Q: What does PET-OMat-S (machine-learned potential) give for ScCsSe2 in No. 166?
A: The enthalpy of formation is -1.6 eV/atom.

Q: What does r²SCAN give for CrBi4Te7 in No. 12 (-0.8% biaxial strain in the (010) plane)?
A: The mean atomic volume is 34 Å³/atom.